Simulation summary

Q: What does PBEsol ΔSCF on HSE06+D3(BJ) geometries give for a Si atom (bonded to 3 O at 1.61 to 1.63 Å and 1 Si at 2.42 Å; 1.4 Å from the defect's centre; 3.5 Å into the amorphous SiO2 from the interface) at an O vacancy (charge 0; 2.7 Å into the amorphous SiO2 from the interface) in a stack of 1L MoS2 covered by amorphous SiO2 (remark: atoms' shifts narrowly missed their lab check; one small model of the interface; the frozen core made Si's shifts 12% too large in test molecules)?
A: The Si 2p chemical shift from the average binding energy in the bulk-like region of the amorphous SiO2 in the absence of the defect is -0.54 eV, the initial-state term of the Si 2p XPS chemical shift, measured from the mean peak position within the amorphous SiO2 layer of the model without the defect is -0.05 eV and the total minus initial-state Si 2p BE shift, both measured from the mean line inside the amorphous SiO2 with the defect absent is -0.49 eV.